Calculated properties

C dangling bond (backed by three C, a C on a Si site of the top layer) with added OH near the interface of SiO2 on the polar faces of 4H-SiC (model 4), in the 4H-SiC, 1.1 Å away from interface 1 with SiO<sub>2</sub>, Si face (0001)
functional: hybrid DFT (HSE06)
remark: one site in one model; shallow levels aren't counted; a lower structure may be missing
stable charge across the gap of 4H-SiC: 0.00 e